First-principles data

## HgSiN2 in P3m1, -1.2% biaxial strain in the (11-20) plane
PBEsol results
remark: doubtful
near-Fermi-level density of states (DOS, window half-width ≈ 0.2 eV): 0.068 states/eV per atom

## Ti4Co5Ni in P4/mmm
LDA results
remark: doubtful
near-Fermi-level density of states (DOS, window half-width ≈ 0.2 eV): 1.265 states/eV per atom
maximum spin magnetic moment on a single atom: 0.260 μ_B

## TaMoSeTe3, sheet, +2% uniaxial strain in its plane, at right angles to a shortest lattice vector, other dimensions held
r²SCAN results
near-Fermi-level density of states (DOS, window half-width ≈ 0.2 eV): 0.622 states/eV per atom
strain energy: 3.503 meV/atom
uniaxial stress as force per unit width (positive for tension): 1.588 N/m

## PbNbO3 in Pm-3m, on the lattice of BaNbO3
LDA results
near-Fermi-level density of states (DOS, window half-width ≈ 0.2 eV): 0.396 states/eV per atom

## PbHg3SeTe3 in P4/mmm, at 1.5 GPa
optB86b-vdW results
remark: doubtful
near-Fermi-level density of states (DOS, window half-width ≈ 0.2 eV): 0.446 states/eV per atom

## LaY in R3m
PBEsol results
near-Fermi-level density of states (DOS, window half-width ≈ 0.2 eV): 1.449 states/eV per atom

## niobium carbide (NbC) in P63mc, on the lattice of NbN
PBE results
near-Fermi-level density of states (DOS, window half-width ≈ 0.2 eV): 0.610 states/eV per atom
mean Fermi velocity ⟨vF⟩: 4.251 10⁵ m/s

## Fe3Co5 in Pm
WC results
near-Fermi-level density of states (DOS, window half-width ≈ 0.2 eV): 0.768 states/eV per atom
spin polarization near the Fermi level: -46.32 %
maximum spin magnetic moment on a single atom: 2.623 μ_B

## CoNi2Cu in P4mm, -3% biaxial strain in the (001) plane, other dimensions held
PBE results
near-Fermi-level density of states (DOS, window half-width ≈ 0.2 eV): 1.047 states/eV per atom
mean Fermi velocity ⟨vF⟩: 2.710 10⁵ m/s
spin polarization near the Fermi level: -60.23 %
maximum spin magnetic moment on a single atom: 1.638 μ_B
strain energy: 27.20 meV/atom
average in-plane stress (tensile positive): -14.17 GPa

## CrCoB8 in C2/m
r2SCAN+rVV10 results
near-Fermi-level density of states (DOS, window half-width ≈ 0.2 eV): 0.312 states/eV per atom

## PbSnBi2 in P3m1
PBE results
near-Fermi-level density of states (DOS, window half-width ≈ 0.2 eV): 0.292 states/eV per atom

## Ir3Rh in C2/m, +1.12% shear strain between [100] and [010]
PBE results
near-Fermi-level density of states (DOS, window half-width ≈ 0.2 eV): 1.034 states/eV per atom
strain energy: 0.922 meV/atom
shear stress: 1.793 GPa

## Zr6Al2CO in C2/m, +2.4% biaxial strain in the (001) plane
PBE results
near-Fermi-level density of states (DOS, window half-width ≈ 0.2 eV): 0.644 states/eV per atom

## VRh3 in Pm-3m, +2.4% uniaxial strain along [001]
LAK results
near-Fermi-level density of states (DOS, window half-width ≈ 0.2 eV): 0.544 states/eV per atom
mean Fermi velocity ⟨vF⟩: 5.122 10⁵ m/s

## Fe4Co3Pt in P4/mmm, on the lattice of Fe4Co3Ni
LAK results
near-Fermi-level density of states (DOS, window half-width ≈ 0.2 eV): 0.611 states/eV per atom
spin polarization near the Fermi level: -61.02 %
maximum spin magnetic moment on a single atom: 3.102 μ_B

## MgPd2Sn2 in P4/nmm
PBEsol results
remark: doubtful
near-Fermi-level density of states (DOS, window half-width ≈ 0.2 eV): 0.411 states/eV per atom